{"compound": "monoclinic Bi3SbS3", "space_group": "No. 11", "system": "biaxial ε_∥ = +1%, (100) plane", "method": "PET-MAD-S 1.6 (machine-learned potential)", "mean atomic volume [Å³/atom]": 31.3}
{"compound": "rhombohedral Ag3GeF7", "space_group": "No. 160", "system": "under uniaxial strain of -1.5% in the [11-20] direction", "method": "SevenNet-l3i5 (machine-learned potential)", "mean atomic volume [Å³/atom]": 13.8}
{"compound": "trigonal Zr2RhCu3Al2", "space_group": "No. 156", "method": "r2SCAN meta-GGA", "mean atomic volume [Å³/atom]": 15.7}
{"compound": "tetragonal ordered Hf0.5Ti0.5Rh3", "space_group": "No. 123", "method": "r2SCAN meta-GGA", "mean atomic volume [Å³/atom]": 14.5}